First-principles data

formula; space group; case; theory; remark; result
HfMo2N3; No. 194; -; PBE; -; "density 10.70 g/cm³; mean distance to the nearest neighbour 2.206 Å; lattice constant a 2.922 Å; lattice constant c 17.31 Å"
InAlN2; P3m1; P3m1 order with 25% unlike pairs; PBE; -; volume 13.3 Å³/atom
PbFCl-type zirconium oxysulfide; -; +3% [110] uniaxial strain, lateral dimensions fixed; PBEsol; without LO-TO splitting; highest zone-center phonon frequency 563 cm-1
Al3PAs2; No. 156; at the lattice parameters of Ga3PAs2; PET-OMAD-S (machine-learned potential); -; "shear modulus (Hill average) 37.53 GPa; Young's modulus (Hill average) 96.69 GPa; elastic constant C11 134.6 GPa; elastic constant C12 51.77 GPa; elastic constant C13 42.45 GPa; elastic constant C33 142.3 GPa"
Sc2PtPdBi2; R3m; -; SevenNet-0 (machine-learned potential); -; lowest optical phonon at the zone centre (negative if imaginary) 42.91 cm⁻¹
rhombohedral potassium niobate; No. 160; +1.6% equibiaxial strain in (0001), other strain components zero; WC; -; mean electron effective mass 1.34 m_e
YGaN2; No. 156; -; LDA; doubtful: it includes the strain energy of another functional's geometry; formation energy -1.08 eV/atom
WMoO6; -; sheet, +1% biaxial strain in its plane; r2SCAN; doubtful; electron affinity 8.76 eV